{"compound": "tetragonal Bi3S3O2", "space_group": "No. 139", "system": "under biaxial strain of +1.6% in the (001) plane", "method": "PET-OMat-S+D3(BJ) (machine-learned potential)", "remark": "without LO-TO splitting", "highest-frequency Γ mode without LO–TO splitting [cm-1]": 518}
{"compound": "orthorhombic ordered In0.25Al0.75As", "space_group": "No. 25", "method": "r2SCAN", "remark": "without LO-TO splitting", "highest-frequency Γ mode without LO–TO splitting [cm-1]": 378}
{"compound": "monoclinic Ga3AlN3Sb", "space_group": "No. 8", "system": "under biaxial strain of +2.4% in the (001) plane", "method": "r2SCAN", "remark": "without LO-TO splitting", "highest-frequency Γ mode without LO–TO splitting [cm-1]": 601}
{"compound": "trigonal Rb2LiIrI6", "space_group": "No. 164", "system": "under 4 GPa pressure", "method": "HSE06", "remark": "without LO-TO splitting", "highest-frequency Γ mode without LO–TO splitting [cm-1]": 302}
{"compound": "hexagonal Y3PtZn3Si2", "space_group": "No. 189", "method": "PET-OMat-S (machine-learned potential)", "remark": "without LO-TO splitting", "highest-frequency Γ mode without LO–TO splitting [cm-1]": 284}
{"compound": "monoclinic HgGa2PbBr4", "space_group": "No. 12", "method": "PBEsol", "remark": "without LO-TO splitting", "highest-frequency Γ mode without LO–TO splitting [cm-1]": 132}
{"compound": "tetragonal InSb2O4Br", "space_group": "No. 123", "method": "HSE06", "remark": "without LO-TO splitting", "highest-frequency Γ mode without LO–TO splitting [cm-1]": 582}
{"compound": "trigonal FrK2F3", "space_group": "No. 164", "method": "PET-MAD-S 1.6 (machine-learned potential)", "remark": "without LO-TO splitting", "highest-frequency Γ mode without LO–TO splitting [cm-1]": 249}
{"compound": "orthorhombic Cu2ZnSiSe2Te2", "space_group": "No. 42", "system": "+2% uniaxial deformation along [001]", "method": "PBEsol", "remark": "without LO-TO splitting", "highest-frequency Γ mode without LO–TO splitting [cm-1]": 367}
{"compound": "Au4Ag2ZnCd", "space_group": "I4/mmm", "system": "+3% uniaxial strain along [110]", "method": "PBEsol", "remark": "without LO-TO splitting", "highest-frequency Γ mode without LO–TO splitting [cm-1]": 165}
{"compound": "trigonal Hg3ZnS3Se", "space_group": "No. 156", "method": "r2SCAN", "remark": "without LO-TO splitting", "highest-frequency Γ mode without LO–TO splitting [cm-1]": 317}
{"compound": "tetragonal Sc2NbGaC", "space_group": "No. 123", "method": "BEEF-vdW", "remark": "without LO-TO splitting", "highest-frequency Γ mode without LO–TO splitting [cm-1]": 630}